First-principles data

compound  symmetry  functional  result  experiment
zinc-blende GaAs  F-43m  PBE  theoretical density 5.005 g/cm^3; average nearest-neighbor distance ⟨dNN⟩ 2.498 Å; a-axis length 5.769 Å; average of the 4 shortest interatomic distances from the As site 2.498 Å  density = 5.32 g/cm³ (zincblende, 300 K), a = 5.65 Å (300 K)
cubic Au2CrF6Tl  Fm-3m, no. 225  PBE+U  maximum atom-resolved spin moment 2.920 μ_B  -